Computed values

Cu2TeF6 [P-31m, trigonal] / r²SCAN / volume: 13.4 Å³ per atom
TiMoCu [P4/nmm] / AM05 / volume: 14.2 Å³ per atom
SnPtO4 [Cmmm, orthorhombic] / optB86b-vdW / volume: 11.7 Å³ per atom
MgBiS2Br [C2/m] / DFT-LDA / volume: 22.9 Å³ per atom